DFT results

## the gas-phase dissociative electron attachment e⁻ + MoF3Cl3 → MoF3Cl2⁻ + Cl
CCSD(T)//ωB97X-D3(BJ) results
remark: not checked against measurements; a large triples correction
thermochemical threshold energy at 0 K: -2.11 eV

## reaction Ni(CO)3(NH3)(g) + e⁻ → Ni(CO)3⁻(g) + NH3(g)
ωB97M-V//ωB97X-D3(BJ) results
remark: not checked against measurements
thermochemical threshold energy at 0 K: -0.35 eV

## gas-phase dissociative ionization e⁻ + V(vinyl)Cl3 → V(vinyl)Cl2⁺ + Cl + 2 e⁻
PBE0-D3(BJ)//ωB97X-D3(BJ) results
remark: not checked against measurements; a ground state's spin is unsure
thermochemical threshold energy at 0 K: 11.48 eV

## electron-induced cleavage of a free AgCl(CO) molecule into neutral AgCl, the CO⁺ fragment ion and 2 outgoing electrons
PBE0-D3(BJ)//ωB97X-D3(BJ) results
remark: not checked against measurements
thermochemical threshold energy at 0 K: 15.16 eV

## gas-phase dissociative ionization e⁻ + In(allyl)Me → In(allyl)⁺ + CH3 + 2 e⁻
r2SCAN-D4//ωB97X-D3(BJ) results
remark: not checked against measurements
thermochemical threshold energy at 0 K: 7.60 eV

## the gas-phase ion-pair formation e⁻ + TeO(OH) → TeO⁺ + OH⁻ + e⁻
PBE0-D3(BJ)//ωB97X-D3(BJ) results
remark: not checked against measurements
thermochemical threshold energy at 0 K: 10.53 eV

## gas-phase DEA reaction GeH3(SH) + e⁻ → GeH2(SH)⁻ + H
r2SCAN-D4//ωB97X-D3(BJ) results
remark: not checked against measurements
thermochemical threshold energy at 0 K: 1.32 eV

## electron-induced cleavage of a free MoH(CO)4 molecule into neutral MoH(CO)3, the CO⁺ fragment ion and 2 outgoing electrons
ωB97M-V//ωB97X-D3(BJ) results
remark: not checked against measurements
thermochemical threshold energy at 0 K: 15.62 eV